Calculations on the removal of one surface atom as SiH4(g) on Si(111), with one H on each top Si atom, after adsorbing 6.9 H per nm² (1.15 nm² cell) with RPBE//r2SCAN+rVV10 (remark: not checked against measurements; a rebuilt layer, which a real surface needn't reach; an upper bound) yield a lowest removal energy found among the sites, with any ligands supplied by the surface of 0.31 eV.